Simulation summary

In the lab, undoped SrGa2O4 (phase not stated) shows an optical gap of 4.7 eV (optical absorption). Calculations on the neutral Srᵢ defect in strontium gallate (SrGa₂O₄) in I-42d (28 atoms/cell) with HSE06 yield a theoretical max. energy gap near EF of 2.663 eV and a theoretical highest occupied to lowest unoccupied eigenvalue gap of 2.663 eV.
Calculations on the B(C) defect (site 2 of 2) in AgTi₄C₃ in P6₃/mmc (doped with 16.7% boron) with LDA (VWN) yield a density of states within about 0.4 eV of the Fermi energy of 0.553 states/eV per atom.
With r2SCAN, we obtain for a Pd₂MgAs(001) slab in Pnma (14.0-Å-thick slab) a nearest-neighbor distance averaged over all atoms of 2.540 Å, a geometric slab thickness excluding atomic radii of 12.92 Å and a shortest interatomic distance of 2.422 Å.
With PBEsol, we obtain for a TiSiC₂(11-20) slab in P3m1 (6.5-Å-thick slab) a theoretical minimum direct energy gap of 0.851 eV.
Calculations on Ta₅Sb in P2/m with HSE06 yield a theoretical band gap of 0.00 eV.
Calculations on the Sb(Se) defect in Al₂CuSe₄ in P-42m (1 of 16 replaced) with PBEsol yield a substitution energy of 1.31 eV.
Calculations on S substituting for Br in CsRbBrI in P4/mmm (1 in 8) with HSE06 yield a theoretical max. energy gap near EF of 2.326 eV, a theoretical highest occupied to lowest unoccupied eigenvalue gap of 1.956 eV, a M_tot per cell of 1 μB and a maximum local spin moment of 0.860 μB.
Calculations on ordered Ta₀.₅Nb₁.₅Au in Imma with PET-MAD-S 1.6 (machine-learned potential) yield a polycrystalline transverse sound velocity of 1.752 km s⁻¹ and a ΘD (elastic) of 225.2 K.
With r2SCAN, we obtain for the (11-20) surface of NaFeO6I in P312 (7.5 Å film) a γ_surf of 0.96 J/m^2.
Calculations on the (010) surface of CaNi2P4 in Fddd (6.9 Å film) with HISS yield a density of states within about 0.2 eV of the Fermi energy of 0.327 states/eV per atom.
Calculations on the In(Sn) defect (6-fold site) in Sn₂SrTe₃ in Pmc2₁ (1 of 8 replaced) with HSE06 yield a theoretical max. energy gap near EF of 0.462 eV and a theoretical highest occupied to lowest unoccupied eigenvalue gap of 0.000 eV.
With PBEsol+DMFT, we obtain for the Hf(Zr) defect in Mn₄ZrCaSi₄ in P4/mmm (1 of 4 replaced) a highest long-lived on-site d-electron moment in the paramagnetic (PM) phase of 2.115 μB and a largest unscreened (instantaneous) d-shell local moment of 2.697 μB.
Calculations on a Cu₅Pt₄(001) slab in I4/mmm (5.7-Å-thick slab) with HSE06 yield a density of states within about 0.2 eV of the Fermi energy of 0.517 states/eV per atom.
Calculations on an AlGa₂(001) slab in P4/mmm (18.4-Å-thick slab) with r2SCAN (remark: doubtful) yield a vacuum work function of 4.37 eV.
Calculations on the neutral Laᵢ defect in AuLaSi in P6₃/mmc (24-atom supercell, referenced to the pure elements) with optPBE-vdW (remark: doubtful: it includes the strain energy of another functional's geometry) yield a defect formation enthalpy ΔHf of 2.48 eV.
Calculations on a (101) film of TaIr (about 11 Å thick ({210} on the underlying cubic axes)) with LDA+SOC yield a vacuum work function of 5.08 eV.